DFT results

* HZO (Pc), (Vac_O–La_Zr) defect complex, O site, CN = 1 Hf + 2 Zr, ⟨d⟩ = 2.11 Å, M = 0 μB (q = +1) and 1 μB (q = 0): HSE06 hybrid DFT (1+/0) CTL above the VBM 3.94 eV, (1+/0) CTL below the CBM 1.67 eV
* ScAl (Pm-3m), point defect Ni_Sc: RPBE on r²SCAN geometries (remark: not checked against measurements; may not be converged with the cell's size) dissolution energy of Ni with elemental bulk Ni and Sc as reference states 0.19 eV